DFT results

AuAgSb4 [P2/m] | hybrid DFT (HSE06) | ΔHf 0.07 eV per atom
rhombohedral Gd2B [R-3m] | PET-OMat-S (machine-learned potential) | volume 26.1 Å3/atom
tetragonal CsMg4PAs2 [P4/mmm], P = 4.5 GPa | DFT-LDA | volume 22.1 Å3/atom
Na4ZnAs2 [R-3m], -2.4% biaxial strain in the (0001) plane | DFT (r2SCAN) (remark: without LO-TO splitting) | highest optical phonon frequency at Γ 337 cm^-1
orthorhombic Cu3Zn5 [Cmmm] | DFT (PBEsol) (remark: without LO-TO splitting) | highest optical phonon frequency at Γ 224 cm^-1
CsNaMg2P2 [P4mm] | PET-MAD-S 1.6+D3(BJ) (machine-learned potential) | ΔHf -0.76 eV per atom
tetragonal TiAg2 [I4/mmm] | OFR2 (remark: doubtful: it includes the strain energy of another functional's geometry) | ΔHf 0.04 eV per atom
cubic TiN [Pm-3m] | DFT (r2SCAN) | ρ 4.422 g/cm^3 | mean nearest-neighbour distance 2.058 Å | unit cell dimension a 4.115 Å | average distance from the Ti site to its 4 nearest neighbors 2.058 Å; vs experimental value: TiN (face-centred cubic, Fm-3m): density 5.4 g/cm³ (298 K)
monoclinic Tl2PdHgI6 [C2/m] | SevenNet-l3i5 (machine-learned potential) (remark: without LO-TO splitting) | highest optical phonon frequency at Γ 193 cm^-1
tetragonal Nb3Fe2Pd [P4/mmm] | DFT (PBEsol) | net magnetic moment μ 0.06 μ_B/atom
rhombohedral In3Al2P2Sb3 [R3m] | DFT (r2SCAN) | lowest ω_opt(Γ) (< 0 if imaginary) 31.25 cm^-1
GaAlAs2 [C2/m], on the lattice of GaAlP2 | HISS | calculated direct band gap 1.292 eV
hexagonal Hf5ZrO6 [P-6] | N12 | calculated Eg 0.00 eV
orthorhombic TiCoZn [Cmcm] | MACE-MPA-0 (machine-learned potential) (remark: without LO-TO splitting) | highest optical phonon frequency at Γ 289 cm^-1
hexagonal Ta3GaC2 [P63/mmc] | PET-OMAD-S (machine-learned potential) | lowest ω_opt(Γ) (< 0 if imaginary) 46.91 cm^-1
trigonal CsAgSeF6 [P312] | PBEsol+D3(BJ) (remark: doubtful) | reciprocal of the direction-averaged inverse hole effective mass 8.969 mₑ
CaIn2Te4 [I4/m] | mBEEF | volume 39.8 Å3/atom
orthorhombic Au2AgAl [Cmmm] | DFT (PBEsol) | lowest ω_opt(Γ) (< 0 if imaginary) -40.61 cm^-1
tetragonal SnGeAs2 [I-42d] | AM05 | electronic density of states near the Fermi level (within about 0.4 eV) 0.341 states/eV per atom
trigonal MgCdZnO3 [P3m1] | LDA+U | CBM effective mass 0.18 mₑ
monoclinic ZrTaGe2Si2 [C2/m] | PET-OMAD-S (machine-learned potential) | incompressibility 128 GPa
tetragonal Ir5Pt3 [P4/mmm] | r2SCAN+rVV10 | calculated Eg 0.00 eV
trigonal Ta4Zr2C3 [P31m], using the Ta4Nb2C3 cell parameters | r2SCAN+SOC | calculated Eg 0.00 eV
monoclinic Cu4SnPbTe6 [Cm] | DFT (PBEsol) | lowest ω_opt(Γ) (< 0 if imaginary) 31.35 cm^-1